Computed values

bare W(100), one impact of a neutral 25 eV He atom, incident along the normal, on a line that passes 1.27 Å from W at the top and 1.01 Å from W 1.5 Å below the top, slab at 0 K by r²SCAN molecular dynamics (remark: not checked against measurements; one trajectory, not a mean) => number of slab bonds that remain broken 0.00
surface-fluorinated monoclinic HfO2(-111) (F areal density 18.3 nm⁻²), one impact of a neutral 25 eV Ar atom, incident along the normal, on a line that passes 1.14 Å from F 1.0 Å above the top and 1.30 Å from Hf 0.5 Å below the top, slab at 0 K by r²SCAN molecular dynamics (remark: not checked against measurements; one trajectory, not a mean) => number of the slab's bonds left broken (between the atoms that remain, after relaxing) 1, number of new bonds in the slab (between the atoms that remain, after relaxing) 0.00